Calculations on a free-standing 0.42 nm thick (110) film of RhAl (space group Pm-3m) (2 atomic layers) with PBEsol + non-self-consistent spin-orbit coupling on rescaled r²SCAN geometries yield a DOS at E_F of 0.538 states/(eV atom).